Compound; Space group; Functional; Distance between the nearest copper and aluminum atoms [Å]; Distance between the nearest cerium and copper atoms [Å]
orthorhombic CeCu2Al5; Immm; r2SCAN; 2.37; 3.19